Simulation summary

orthorhombic LaScO3 (space group Pnma) was studied in r2SCAN meta-GGA, where its ε(0) equals 30.0. Experimentally, it has a static permittivity of 30 (298 K). GaTaO4 (space group C2/m) (at 300 K) was studied in r2SCAN meta-GGA, where its lattice thermal conductivity κ$_{L}$ equals 7.3 W m-1 K-1, its isotopically pure κ$_{ph}$ equals 7.3 W m-1 K-1, its lattice contribution to the thermal conductivity with 100 nm grains equals 4.5 W m-1 K-1, its phonon thermal diffusivity D$_{ph}$ equals 2.9 mm²/s, its C$_{V}$ per unit volume equals 2.47 MJ/(m³ K) and its heat-capacity-weighted relative anharmonic linewidth (% of phonon frequency) equals 2.2. CuMgP2O7 (space group P-1, No. 2) was studied in r2SCAN and HSE06, where its ε$_{∞}$ equals 2.87, its lattice contribution to the static dielectric constant equals 4.52, its optical refractive index equals 1.69, its birefringence magnitude equals 0.084, its reflectivity below the band gap equals 0.066 and its electronic polarisability equals 10.8 Å³ per formula unit. KO$_{2}$Y (space group R-3m, #166) was studied in r2SCAN meta-GGA, where its ε$_{∞}$ equals 3.34, its lattice contribution to the static dielectric constant equals 9.80, its optical refractive index equals 1.83, its birefringence magnitude equals 0.135, its reflectivity below the band gap equals 0.086 and its electronic polarisability equals 6.70 Å³ per formula unit.